* Pb3Se4 in Pbam: MACE-MPA-0 (machine-learned potential) polycrystalline shear modulus in the Voigt-Reuss-Hill approximation 8.02 GPa, Young's modulus (Voigt–Reuss–Hill average) 20.58 GPa, Poisson's ratio from the Hill-averaged bulk and shear moduli 0.283, vL (polycrystal) 1.945 km/s, polycrystalline shear wave velocity 1.069 km/s, Debye temperature ΘD from the average sound velocity 112.1 K